Computed values

According to SCAN, Hf₂ZrTiS₂Se₆ [Cm, No. 8] has a theoretical energy gap of 0.2 eV.
According to WC, BaSnCl₄ [R-3m, No. 166] has a theoretical energy gap of 3.6 eV.